Computed values

With HSEsol, we obtain for strontium tin selenide (SrSnSe2) in Cm a computed minimum direct band gap of 0.759 eV.
Calculations on GeO8Zr3 in I-42m ([001]–[110] shear strain: +2.25%) with HISS yield a computed minimum direct band gap of 6.847 eV.
Calculations on B2NP in R3m with GFN1-xTB (tight binding) yield a computed minimum direct band gap of 1.001 eV.
Calculations on CdInPSe in R3m (using the CdInPS cell parameters) with HSE06 yield a computed minimum direct band gap of 1.620 eV.